According to DFT-PBEsol, Ba2SrTi3O9 (space group P4mm) (+1.5% biaxial strain in the (100) plane) has an average volume per atom of 13 Å3/atom.
According to DFT-PBEsol, TiTaGe2 (space group R-3m) has an average volume per atom of 17 Å3/atom.